Computed values

We ran r²SCAN+U on the lithium vanadium tungsten oxide Li2VWO6 (P1) and found that its V spin moment magnitude (with SOC) is 0.71 μB.

We ran DFT (r2SCAN) on the chromium nickel antimonide CrNi14Sb (P4/mmm) and found that its Cr spin moment magnitude (with SOC) is 2.83 μB and its total m_s (with SOC) is 4.43 μB per formula unit.

When the rubidium barium neptunium oxide Rb3Ba2NpO6 (C2/m) is calculated with DFT (r2SCAN), the Np spin moment magnitude (with SOC) is 1.70 μB and the total m_s (with SOC) is 1.87 μB per formula unit.

When FeNiIr6 (P4/mmm) is calculated with DFT (r2SCAN), the Fe spin moment magnitude (with SOC) is 3.16 μB, the Ni spin moment magnitude (with SOC) is 0.78 μB and the total m_s (with SOC) is 1.94 μB per formula unit.

We ran DFT (r2SCAN) on Ba4YRe2O12 (R-3m) and found that its Re spin moment magnitude (with SOC) is 0.19 μB and its total m_s (with SOC) is 0.93 μB per formula unit.

We ran r²SCAN+U on the radium actinium uranium oxide Ra2AcUO6 (Fm-3m) and found that its U spin moment magnitude (with SOC) is 0.84 μB.

When SrPuN2 (P63/mmc) is calculated with DFT (r2SCAN), the Pu spin moment magnitude (with SOC) is 3.58 μB, the N spin moment magnitude (with SOC) is 0.17 μB and the total m_s (with SOC) is 3.85 μB per formula unit.

When the sodium protactinium plutonium sulfide NaPaPuS4 (Imma) is calculated with r²SCAN+rVV10, the Pa spin moment magnitude (with SOC) is 0.83 μB, the Pu spin moment magnitude (with SOC) is 4.55 μB and the total m_s (with SOC) is 5.78 μB per formula unit.

When the rubidium sodium plutonium oxide Rb3NaPu2O9 (P-3m1) is calculated with DFT (r2SCAN), the Pu spin moment magnitude (with SOC) is 1.11 μB.

When the potassium sodium iridium oxide K2NaIrO4 (I-4) is calculated with DFT (r2SCAN), the Ir spin moment magnitude (with SOC) is 0.62 μB, the O spin moment magnitude (with SOC) is 0.20 μB and the total m_s (with SOC) is 1.86 μB per formula unit.

When the scandium hafnium titanium phosphide ScHf2TiP4 (P2/m) is calculated with DFT (r2SCAN), the Ti spin moment magnitude (with SOC) is 0.47 μB.

When NbVIrPt intermetallic (Pmmm) is calculated with DFT (r2SCAN), the V spin moment magnitude (with SOC) is 1.31 μB.

When the rubidium lanthanum plutonium oxide Rb4La3PuO8 (R-3m) is calculated with DFT (r2SCAN), the Pu spin moment magnitude (with SOC) is 4.24 μB and the total m_s (with SOC) is 4.85 μB per formula unit.

When the thallium chromium tin selenide Tl2Cr2SnSe6 (C2/m) is calculated with r²SCAN+rVV10, the Cr spin moment magnitude (with SOC) is 2.89 μB.

We ran DFT (r2SCAN) on RbPtS2O8 (P-1) and found that its Pt spin moment magnitude (with SOC) is 0.31 μB.

We ran r²SCAN+U on the strontium manganese tin oxide Sr4MnSnO8 (P4/mmm) and found that its Mn spin moment magnitude (with SOC) is 2.61 μB.

We ran r²SCAN+rVV10 on the sodium cerium uranium telluride Na2CeUTe4 (P2/m) and found that its Ce spin moment magnitude (with SOC) is 1.05 μB and its U spin moment magnitude (with SOC) is 2.63 μB.

We ran r²SCAN+rVV10 on Mn2Te2S (R-3m) and found that its Mn spin moment magnitude (with SOC) is 4.02 μB, its Te spin moment magnitude (with SOC) is 0.18 μB and its total m_s (with SOC) is 8.04 μB per formula unit.

We ran r²SCAN+rVV10 on the francium plutonium oxide Fr4PuO5 (I4) and found that its Pu spin moment magnitude (with SOC) is 1.66 μB.

When the cesium yttrium plutonium oxide Cs3Y3PuO8 (R-3m) is calculated with r²SCAN+U, the Pu spin moment magnitude (with SOC) is 3.39 μB and the total m_s (with SOC) is 3.85 μB per formula unit.

When Ti2At3Cl3 (P-62m) is calculated with r²SCAN+rVV10, the Ti spin moment magnitude (with SOC) is 0.61 μB.

We ran r²SCAN+U on the bismuth magnesium chromium oxide BiMg2CrO6 (Cmcm) and found that its Cr spin moment magnitude (with SOC) is 0.77 μB and its total m_s (with SOC) is 1.00 μB per formula unit.

When MnTeSe4 (P2/m) is calculated with r²SCAN+rVV10, the Mn spin moment magnitude (with SOC) is 3.44 μB and the total m_s (with SOC) is 3.04 μB per formula unit.

We ran DFT (r2SCAN) on Y7Hf intermetallic (Fm-3m) and found that its Hf spin moment magnitude (with SOC) is 0.88 μB.

When the cerium osmium germanide CeOsGe3 (I4mm) is calculated with DFT (r2SCAN), the Ce spin moment magnitude (with SOC) is 0.89 μB.

We ran DFT (r2SCAN) on Bi2PaMoO8 (Cmmm) and found that its Mo spin moment magnitude (with SOC) is 0.43 μB.

We ran r²SCAN+U on the uranium plutonium oxide UPu6O12 (R-3) and found that its U spin moment magnitude (with SOC) is 0.93 μB and its total m_s (with SOC) is 29.07 μB per formula unit.

We ran DFT (r2SCAN) on Hf2Ti3Cu2 (R3m) and found that its Hf spin moment magnitude (with SOC) is 0.15 μB.

We ran r²SCAN+U on the bismuth nickel tantalum oxide BiNiTaO6 (P4_2nm) and found that its Ni spin moment magnitude (with SOC) is 1.71 μB.

When ThPu2F11 (Ibam) is calculated with r²SCAN+U, the Pu spin moment magnitude (with SOC) is 3.79 μB and the total m_s (with SOC) is 8.68 μB per formula unit.

We ran r²SCAN+U+rVV10 on the cesium thallium molybdenum chloride Cs2TlMoCl6 (Fm-3m) and found that its Mo spin moment magnitude (with SOC) is 2.14 μB.

When CrPdAu2 intermetallic (Fm-3m) is calculated with DFT (r2SCAN), the Cr spin moment magnitude (with SOC) is 3.71 μB.